DFT results

[r²SCAN] U2SOTe2 (P21/m), 2 + 2 superlattice (remark: doubtful: the cell isn't fully relaxed): energy of formation = -1.9 eV per atom
[GGA-PBEsol] CoLaPSi (#129): energy of formation = -1.0 eV per atom
[vdW-DF2] BaPb2 (#164): energy of formation = -0.5 eV per atom
[MS-B86bl] PtZnO2 (R-3m) (remark: doubtful: it includes the strain energy of another functional's geometry): energy of formation = -0.6 eV per atom
[r²SCAN] S4SnTi (#82), 1 + 1 superlattice: energy of formation = -0.8 eV per atom
[HSE] Cu3FeS2Se2 (#35), 1 + 1 superlattice: energy of formation = -0.3 eV per atom
[PET-OMat-S (machine-learned potential)] SiGeS4 (I-4), 1 + 1 superlattice: energy of formation = -0.5 eV per atom
[GGA-PBEsol] PrNi2In (Pmma): energy of formation = -0.4 eV per atom